First-principles data

At the PBEsol level, stannite-type copper zinc tin sulfide shows an E − E(I$\bar{4}$) of 2.56 meV/atom.
At the LDA level, AlPS4 (space group I222) (remark: doubtful: it relaxed to a cell whose proportions differ from the given one's by over 8%) shows an E − E(I$\bar{4}$) of 35.48 meV/atom.
According to r²SCAN+D3(BJ), aluminium arsenate (AlAsO$_4$) (space group No. 65) (remark: doubtful: it includes the strain energy of another functional's geometry) has an E − E(I$\bar{4}$) of -68.76 meV/atom.